First-principles data

MnIrCoSn (F-43m), +2% strain along [110], no Poisson relaxation
functional: PBEsol
mean distance to the nearest neighbour: 2.641 Å
shortest distance from Mn to its first shell of neighbours: 2.636 Å
longest distance from Mn to its first shell of neighbours: 2.690 Å

BiTaS4 (Pnna)
functional: r²SCAN
calculated band gap: 0.3 eV

SrCd2As2 (P-3m1), +1.6% strain along [0001], no Poisson relaxation
functional: PBEsol
energy relative to the unstrained cell: 1.342 meV/atom
uniaxial stress, positive in tension: 1.312 GPa

Ti4WCu3 (P4/mmm)
functional: EAM (force field)
shear modulus (Hill average): 52.25 GPa
Young's modulus (Hill average): 138.7 GPa
elastic constant C11: 171.9 GPa
elastic constant C12: 117.9 GPa
elastic constant C13: 117.9 GPa
elastic constant C33: 156.7 GPa

palmierite-type Ba3Nb2O8 (R-3m)
functional: MS2
remark: doubtful
hole mass (harmonic mean over directions): 3.304 m_e

La5As4Bi (R-3m)
functional: MS0
density of states within about 0.2 eV of the Fermi level: 0.138 states/eV per atom

Sr4Li3Sn (Pmm2)
functional: PET-OMat-S (machine-learned potential)
shear modulus (Hill average): 8.16 GPa
Young's modulus (Hill average): 20.96 GPa
Poisson's ratio (Hill average): 0.284
longitudinal speed of sound in a polycrystal: 3.146 km/s
transverse speed of sound in a polycrystal: 1.726 km/s
elastic Debye temperature: 171.7 K

TiNiCu2 (P4/nmm)
functional: r²SCAN
volume: 12 Å³/atom

YPt2Ge2 (I4/mmm)
functional: PET-OMat-S (machine-learned potential)
formation energy: -0.8 eV/atom

ZnPo (P63mc), +3% biaxial strain in the (0001) plane, other dimensions held
functional: PET-MAD-S 1.6 (machine-learned potential)
energy relative to the unstrained cell: 16.94 meV/atom
mean in-plane stress, positive in tension: 2.656 GPa

body-centered cubic Ni
functional: r²SCAN
calculated band gap: 0.0 eV
experimental value: Ni (Fm-3m): band gap = 0 eV (a metal, no gap)

CoNi2CuSn4 (P3m1)
functional: HSE06
density of states within about 0.2 eV of the Fermi level: 0.419 states/eV per atom